Calculated properties

Ga3AlSbPAs2 (Pm) / GGA-PBEsol / shear modulus (Hill average): 40.51 GPa / Young's modulus (Hill average): 101.5 GPa / highest zone-centre vibration of the computed cell: 397.2 cm⁻¹ / energy of mixing from Ga3AlP2As2 and Ga3AlSb2As2 in the Pm structure: 13.21 meV/atom
MnSb (manganese antimonide) (P6$_3$/mmc), (10-10) face, film thickness 13.8 Å / vdW-DF2 / work function: 4.63 eV
FeNiB2 (P21/m), (010) surface, 9.0 Å film / GGA-PBE (remark: doubtful) / surface energy: 2.95 J/m²
GaAlSb$_2$ (gallium aluminum antimonide) (R3m), (11-20) face, film thickness 4.4 Å / SevenNet-l3i5 (machine-learned potential) / surface energy: 0.40 J/m²
2H-ScCuO$_2$ (P6$_3$/mmc) / r²SCAN / energy of formation: -2.60 eV per atom
SrB$_6$ (strontium boride) (Pm-3m), (110) face, film thickness 5.9 Å / PET-MAD-S 1.6 (machine-learned potential) / surface energy: 3.25 J/m²
CuI (copper iodide) (P3m1) / PBE+D3(BJ) / lattice constant a: 4.065 Å / lattice constant c: 21.11 Å
PdNiGeSi(010) surface (Pmc2$_1$), film thickness 6.1 Å / GGA-PBE / density of states within about 0.2 eV of the Fermi level: 0.537 states/eV per atom